Formula & Space group & Case & Functional & Result & lab value \\
\hline
manganese(II) selenide (MnSe) & I-4m2, #119 & under biaxial strain of -1% in the (110) plane & DFT-HSE06 & theoretical band gap Eg 2.68 eV & unstrained MnSe (NaCl type, Fm-3m): band gap 2.5 eV \\
ordered Sb2Se1.5S1.5 & Pmn21, #31 & under biaxial strain of -2.4% in the (010) plane & PBE+D3(BJ) & cell parameter a 3.822 angstrom; lattice constant b 11.80 angstrom; c lattice constant 10.87 angstrom; crystallographic density Dx 5.556 g/cm3; mean nearest-neighbour distance 2.607 angstrom; shortest Se–neighbor distance in the first coordination shell 2.648 angstrom & - \\